Mg2HfN2 in R-3m by r²SCAN+rVV10 => ρ 6.34 g cm⁻³, formation energy with respect to competing phases 67 meV/atom, atomization energy per atom 5.31 eV atom⁻¹, N(E<sub>F</sub>) 0.14 per eV per atom
CuFe<sub>4</sub>AlS<sub>8</sub>(11-23) slab in R3m by r2SCAN => E<sub>surf</sub> 0.6 J m-2
KSrPb<sub>2</sub>Hf<sub>2</sub>TiTaS<sub>12</sub> in Pm by r²SCAN with the gap of HSE06, with independent particles => k (film, λ = 248 nm) 1.59, film n at 248 nm 2.71
AuScO2 in R-3m by r2SCAN => modulus of rigidity 44 GPa, Young's modulus 121 GPa
Rh<sub>5</sub>AgIn<sub>4</sub> in P4/m by r2SCAN => net spin moment 0.0 Bohr magnetons per atom
GdYO<sub>2</sub>Te in I4mm by r2SCAN => largest atom-resolved magnetic moment 6.85 μB, saturation magnetization 0.00 T, energy change from FM to the most stable non-FM ordering -2 meV per magnetic atom
FeAl<sub>3</sub> in P4<sub>2</sub>/mnm by r2SCAN => average volume per atom 15 Å3/atom
NiAlGe in F-43m by r2SCAN => ΔE<sub>f</sub> -0.4 eV atom⁻¹